With TASK, we obtain for oxygen-vacancy–nitrogen complex near the interface of an amorphous HfO2 film on amorphous In3GaZn2O8 (0.1 Å deep in a-HfO2, measured from interface 1) (remark: one site in one model; includes a wider rearrangement of the stack; the same calculation in HSE06 missed its lab check) an E_t − E_v (+4/+1), a-In3GaZn2O8 of 0.51 eV.